{"compound": "missing As atom near the interface of a HfO₂ film on GaAs(110)", "system": "d = 0.9 Å from interface 1 on the GaAs side, upper GaAs (110) face contacting HfO₂, 3×Ga + 1×Hf coordination", "method": "hybrid DFT (HSE06)", "remark": "one site in one model; a metastable level; includes a wider rearrangement of the stack; not converged with the cell's size; this method missed its lab check", "Fermi level above the amorphous HfO₂ VBM at which charge states 0 and -1 have equal formation energy [eV]": 3.99, "depth of the (0/-1) defect level below the conduction band edge of amorphous HfO₂ [eV]": 1.56}